DFT results

NiIr in No. 51
functional: r²SCAN
quadrupole coupling size (Ir): 134 MHz
highest NQR line (Ir): 67.4 MHz

PbTiO3 (100) [P4mm]/BiSe2 (100) [C2/m]
functional: r2SCAN+rVV10 with HSE06 band edges
valence offset (film less substrate): -1.30 eV
conduction offset (film less substrate): 0.84 eV

AgBiCr2O8 in No. 82, point defect Sn(Bi), in equilibrium with the phases into which the crystal would decompose
functional: r2SCAN with HSE06 band edges
remark: further charges may be stable; By its imaginary polar vibration the perfect crystal would distort at 0 K, and these numbers are for the undistorted form
formation energy with Fermi level in mid gap: 1.59 eV

amorphous Sb22S60Se18
functional: r2SCAN with HSE06's shift
computed Tauc gap: 1.871 eV
refractive index at 1550 nm: 2.493

Cs3RbMn2Br9 in No. 164
functional: r²SCAN
spin wave stiffness: 115 meV Å²
exchange stiffness: 0.77 pJ/m

Ba2CaNbO6 in No. 225
functional: r²SCAN
spin wave stiffness: 658 meV Å²
exchange stiffness: 1.7 pJ/m

Sc6SiBi2 in P-62m
functional: r²SCAN
elastic constant (C33): 113 GPa

BaNdNpO6 in P-31c
functional: r²SCAN
remark: 4f levels left out
formation energy with spin-orbit coupling: -3.158 eV/atom

K2HgSn in Cmcm
functional: r²SCAN
field gradient Vzz (Hg): -59.6 ×10²¹ V/m²
field gradient's asymmetry (Hg): 0.28

Zr3I2Br4 in No. 156
functional: r2SCAN+rVV10 shifted to the HSE06 gap
direct absorption at 589 nm: 32 per μm

NaHgPO4 in No. 63, at 300 K
functional: r²SCAN
lattice thermal conductivity: 3.6 W/(m K)
isotopically pure lattice thermal conductivity: 3.6 W/(m K)
lattice thermal conductivity in 100 nm grains: 3.0 W/(m K)
lattice thermal diffusivity: 1.5 mm²/s
heat capacity weighted anharmonic linewidth percent of frequency: 3.2

VInSn4 in No. 124
functional: r²SCAN
elastic constant (C11): 102 GPa
elastic constant (C12): 15.3 GPa

elpasolite K2NaScF6, electron transport
functional: HSE06+SOC
Seebeck coefficient at 300 K (doping 1e+18 per cm³): -416 μV/K
Seebeck coefficient at 300 K (doping 1e+19 per cm³): -224 μV/K
Seebeck coefficient at 300 K (doping 1e+20 per cm³): -79 μV/K
Seebeck coefficient at 300 K (doping 1e+21 per cm³): -3 μV/K

α-TeO2 in No. 92, point defect Cu(i)
functional: r2SCAN with HSE06 band edges
transition level above valence band (+3/+2): 0.26 eV

Rh2IrAl in No. 139
functional: r²SCAN
field gradient Vzz (Ir): -2.16 ×10²¹ V/m²
field gradient's asymmetry (Ir): 0.00
quadrupole coupling size (Ir): 42.6 MHz
highest NQR line (Ir): 21.3 MHz

Na2CuP in No. 63
functional: HSE06+SOC
undoped conductivity over relaxation time (a, 600 K): 6.7e-06 ×10¹⁸ per Ω m s
undoped conductivity over relaxation time (a, 900 K): 0.00089 ×10¹⁸ per Ω m s
undoped conductivity over relaxation time (b, 600 K): 6.1e-06 ×10¹⁸ per Ω m s
undoped conductivity over relaxation time (b, 900 K): 0.00095 ×10¹⁸ per Ω m s
undoped conductivity over relaxation time (c, 600 K): 2.8e-05 ×10¹⁸ per Ω m s
undoped conductivity over relaxation time (c, 900 K): 0.0040 ×10¹⁸ per Ω m s